Simulation summary

According to optB88-vdW//rev-vdW-DF2, the reaction 4/9 RhAl(s) + AlH(CH3)2(g) → 2/9 Rh2Al5(s) + 1/12 Al4C3(s) + 7/4 CH4(g) (remark: this method missed its lab check, putting depositions too far uphill) has an electronic reaction energy of -1.73 eV, a reaction free energy with each gas at 1 bar (200 °C) of -1.73 eV, a reaction free energy with each gas at 1 bar (300 °C) of -1.75 eV and a reaction free energy with each gas at 1 bar (400 °C) of -1.77 eV.
According to rev-vdW-DF2, the reaction Rh(CH2CHCHCH2)Cp(g) + 9 (CH3)2NNH2(g) → Rh(s) + 9 CH3NCH2(g) + 9 HCN(g) + 29/2 H2(g) (remark: this method missed its lab check, putting depositions too far uphill) has an electronic reaction energy of 15.43 eV, a reaction free energy with each gas at 1 bar (200 °C) of -4.45 eV, a reaction free energy with each gas at 1 bar (300 °C) of -7.71 eV and a reaction free energy with each gas at 1 bar (400 °C) of -11.03 eV.
According to optB88-vdW//rev-vdW-DF2, the reaction 1/2 [NiCl2]2(g) + 3/4 Si2H6(g) → NiSi(s) + 1/2 SiCl4(g) + 9/4 H2(g) (remark: this method missed its lab check, putting depositions too far uphill) has an electronic reaction energy of -3.51 eV, a reaction free energy with each gas at 1 bar (200 °C) of -4.03 eV, a reaction free energy with each gas at 1 bar (300 °C) of -4.12 eV and a reaction free energy with each gas at 1 bar (400 °C) of -4.22 eV.
According to r2SCAN+rVV10//rev-vdW-DF2, the reaction Ir(CH2CHCHCH2)Cp(g) + 1/4 N2H4(g) → Ir(s) + CpH(g) + CH2CHCHCH2(g) + 1/4 N2(g) (remark: this method missed its lab check, putting depositions too far uphill) has an electronic reaction energy of -0.56 eV, a reaction free energy with each gas at 1 bar (200 °C) of -1.52 eV, a reaction free energy with each gas at 1 bar (300 °C) of -1.71 eV and a reaction free energy with each gas at 1 bar (400 °C) of -1.89 eV.
At the optB88-vdW//rev-vdW-DF2 level, the reaction MoCl5(g) + 2 SiCl4(g) + 13/2 H2(g) → MoSi2(s) + 13 HCl(g) (remark: this method missed its lab check, putting depositions too far uphill) shows an electronic reaction energy of 6.16 eV, a reaction free energy with each gas at 1 bar (200 °C) of 3.62 eV, a reaction free energy with each gas at 1 bar (300 °C) of 3.09 eV and a reaction free energy with each gas at 1 bar (400 °C) of 2.56 eV.
According to optB88-vdW//rev-vdW-DF2, the balanced reaction MoI$_4$(g) + 2 HCHO(g) ⟶ Mo(s) + 4 HI(g) + 2 CO(g) (remark: this method missed its lab check, putting depositions too far uphill) has an electronic reaction energy of 2.01 eV, a reaction free energy with each gas at 1 bar (200 °C) of -0.26 eV, a reaction free energy with each gas at 1 bar (300 °C) of -0.64 eV and a reaction free energy with each gas at 1 bar (400 °C) of -1.02 eV.
At the RPBE//rev-vdW-DF2 level, the reaction 1/2 [CoCl2]2(g) + 3 SiH4(g) → CoSi2(s) + SiCl2(g) + 6 H2(g) (remark: this method missed its lab check, putting depositions too far uphill) shows an electronic reaction energy of -1.74 eV, a reaction free energy with each gas at 1 bar (200 °C) of -3.61 eV, a reaction free energy with each gas at 1 bar (300 °C) of -3.96 eV and a reaction free energy with each gas at 1 bar (400 °C) of -4.32 eV.
According to optB88-vdW//rev-vdW-DF2, the reaction Ti(CH3CH(CH3)O)4(g) + 3 Al(CH3CH(CH2)CH3)3(g) → Al3Ti(s) + 9 CH3C(CH2)CH3(g) + 4 CH3C(CH3)O(g) + 13/2 H2(g) (remark: this method missed its lab check, putting depositions too far uphill) has an electronic reaction energy of 12.51 eV, a reaction free energy with each gas at 1 bar (200 °C) of -0.51 eV, a reaction free energy with each gas at 1 bar (300 °C) of -2.81 eV and a reaction free energy with each gas at 1 bar (400 °C) of -5.12 eV.
At the optB88-vdW//rev-vdW-DF2 level, the reaction 6 Al(C2H5)3(g) + 1/2 [ScCl3]2(g) → Al3Sc(s) + 3 Al(C2H5)2Cl(g) + 12 C2H4(g) + 6 H2(g) (remark: this method missed its lab check, putting depositions too far uphill) shows an electronic reaction energy of 10.71 eV, a reaction free energy with each gas at 1 bar (200 °C) of 0.21 eV, a reaction free energy with each gas at 1 bar (300 °C) of -1.63 eV and a reaction free energy with each gas at 1 bar (400 °C) of -3.46 eV.
At the RPBE//rev-vdW-DF2 level, the reaction Ni(iPr-amd)2(g) + 2 SiH3CH3(g) → NiSi2(s) + 2 CH3CH(CH3)NC(CH3)NC(CH3)CH3(g) + 3 H2(g) + 2 CH4(g) (iPr-amd: N,N'-diisopropylacetamidinate) (remark: this method missed its lab check, putting depositions too far uphill) shows an electronic reaction energy of -1.52 eV, a reaction free energy with each gas at 1 bar (200 °C) of -4.38 eV, a reaction free energy with each gas at 1 bar (300 °C) of -4.91 eV and a reaction free energy with each gas at 1 bar (400 °C) of -5.45 eV.
At the optB88-vdW//rev-vdW-DF2 level, the reaction 7 NiSi2(s) + Ni(CO)4(g) → 8 NiSi(s) + 2 SiO2(s) + 4 SiC(s) (remark: this method missed its lab check, putting depositions too far uphill) shows an electronic reaction energy of -15.77 eV, a reaction free energy with each gas at 1 bar (200 °C) of -13.82 eV, a reaction free energy with each gas at 1 bar (300 °C) of -13.42 eV and a reaction free energy with each gas at 1 bar (400 °C) of -13.03 eV.
At the RPBE//rev-vdW-DF2 level, the reaction Ru(CH2CHCH2)2(cod)(g) + 39 O3(g) → Ru(s) + 14 CO2(g) + 39 O2(g) + 11 H2O(g) (cod: 1,5-cyclooctadiene) (remark: this method missed its lab check, putting depositions too far uphill) shows an electronic reaction energy of -138.65 eV, a reaction free energy with each gas at 1 bar (200 °C) of -155.05 eV, a reaction free energy with each gas at 1 bar (300 °C) of -158.60 eV and a reaction free energy with each gas at 1 bar (400 °C) of -162.06 eV.
At the optB88-vdW//rev-vdW-DF2 level, the reaction 6 Al(C2H5)3(g) + Ru(CO)4(g) → RuAl6(s) + 9 C2H4(g) + 9 C2H6(g) + 4 CO(g) (remark: this method missed its lab check, putting depositions too far uphill) shows an electronic reaction energy of 1.68 eV, a reaction free energy with each gas at 1 bar (200 °C) of -7.73 eV, a reaction free energy with each gas at 1 bar (300 °C) of -9.56 eV and a reaction free energy with each gas at 1 bar (400 °C) of -11.34 eV.
According to optB88-vdW//rev-vdW-DF2, the reaction Cu(acac)2(g) + 4 Al(CH3)3(g) → CuAl2(s) + 2 Al(acac)(CH3)2(g) + 8/3 CH3CCH(g) + 20/3 H2(g) (acac: acetylacetonate) (remark: this method missed its lab check, putting depositions too far uphill) has an electronic reaction energy of 2.02 eV, a reaction free energy with each gas at 1 bar (200 °C) of -1.97 eV, a reaction free energy with each gas at 1 bar (300 °C) of -2.58 eV and a reaction free energy with each gas at 1 bar (400 °C) of -3.20 eV.
According to RPBE//rev-vdW-DF2, the reaction RhH(PF3)4(g) + SiH3CH3(g) → RhSi(s) + 4 PF3(g) + 3/2 H2(g) + CH4(g) (remark: this method missed its lab check, putting depositions too far uphill) has an electronic reaction energy of -0.37 eV, a reaction free energy with each gas at 1 bar (200 °C) of -3.60 eV, a reaction free energy with each gas at 1 bar (300 °C) of -4.21 eV and a reaction free energy with each gas at 1 bar (400 °C) of -4.82 eV.
At the optB88-vdW//rev-vdW-DF2 level, the reaction 4 IrAl(s) + [Al(N(CH3)2)3]2(g) → 6 AlN(s) + 4 Ir(s) + 3 C(s) + 9 CH4(g) (remark: this method missed its lab check, putting depositions too far uphill) shows an electronic reaction energy of -12.02 eV, a reaction free energy with each gas at 1 bar (200 °C) of -17.44 eV, a reaction free energy with each gas at 1 bar (300 °C) of -18.40 eV and a reaction free energy with each gas at 1 bar (400 °C) of -19.34 eV.